| crystal | symmetry | system | method | remark | result | experiment |
|---|---|---|---|---|---|---|
| rhombohedral ZrMoN2 | R-3m | - | DFT-PBEsol | - | theoretical density 8.292 g/cm3; mean NN distance 2.203 Å; a 3.165 Å; lattice constant c 14.91 Å; average nearest-neighbor distance at the 6-coordinate Zr site 2.222 Å | - |
| trigonal Sn3C | P-3m1 | - | DFT (LDA) | - | theoretical density 6.677 g/cm3; mean NN distance 2.522 Å; a 3.540 Å; lattice constant c 16.87 Å; mean first-shell distance ⟨R⟩ for the Sn site 3.035 Å | - |
| GaAlO3 | R3m | - | DFT-PBE | - | theoretical density 4.870 g/cm3; mean NN distance 1.906 Å; a 3.103 Å; lattice constant c 17.75 Å; average nearest-neighbor distance at the 6-coordinate Ga site 2.056 Å | - |
| Pb4Bi2O9 | P-3m1 | - | DFT-PBE | - | theoretical density 9.110 g/cm3; mean NN distance 2.272 Å; a 6.165 Å; lattice constant c 7.702 Å; average nearest-neighbor distance at the 3-coordinate Bi site 2.111 Å | - |
| tetragonal KLaHf2O6 | P4/mmm | - | DFT-PBEsol | - | theoretical density 7.717 g/cm3; mean NN distance 2.197 Å; a 4.064 Å; lattice constant c 8.221 Å; average nearest-neighbor distance at the 6-coordinate Hf site 2.053 Å | - |
| trigonal Ti2S3Se | P3m1 | - | PBE+D3(BJ) | - | theoretical density 3.934 g/cm3; mean NN distance 2.430 Å; a 3.387 Å; lattice constant c 11.51 Å; average nearest-neighbor distance at the 6-coordinate Ti site 2.445 Å | - |
| cubic BaCaTi2O6 | Fm-3m | -1.2% (001) biaxial strain | DFT-PBEsol | - | theoretical density 5.172 g/cm3; mean NN distance 2.105 Å; shortest Ba–X distance (X in the first shell) 2.738 Å; longest Ba–X distance (X = first-shell neighbor) 2.766 Å; relative change in the (001) interplanar spacing 0.799 % | - |
| TiCo | Pm-3m | -4.5% biaxial strain in the (001) plane | DFT-PBEsol | doubtful | theoretical density 7.182 g/cm3; mean NN distance 2.529 Å; shortest Ti–X distance (X in the first shell) 2.529 Å; longest Ti–X distance (X = first-shell neighbor) 2.529 Å; relative change in the (001) interplanar spacing 6.892 % | - |
| GaB3As4 | R3m | - | DFT (LDA) | - | theoretical density 5.438 g/cm3; mean NN distance 2.095 Å; a 3.490 Å; lattice constant c 34.89 Å; average nearest-neighbor distance at the 4-coordinate B site 2.104 Å | - |
| rocksalt zirconium carbide | Fm-3m | - | DFT-PBE | - | theoretical density 6.600 g/cm3; mean NN distance 2.351 Å; a 4.701 Å; average nearest-neighbor distance at the 6-coordinate Zr site 2.351 Å | density 6.63 g/cm³ (298 K), a = 4.67 Å (face-centred cubic) |
| hexagonal CrTaTe4 | P-6m2 | - | rev-vdW-DF2 | doubtful: the cells may be in different spin or electronic states, so their differences needn't come from the stated change | theoretical density 7.851 g/cm3; mean NN distance 2.749 Å; a 3.667 Å; lattice constant c 13.50 Å; average nearest-neighbor distance at the 3-coordinate Te site 2.749 Å | - |
| hexagonal SiC (silicon carbide) | P-6m2 | - | DFT-PBE | - | theoretical density 3.650 g/cm3; mean NN distance 2.093 Å; a 2.870 Å; lattice constant c 2.558 Å; shortest interatomic distance involving Si 2.093 Å | SiC (α (hexagonal), P63mc): density 3.21 g/cm³ |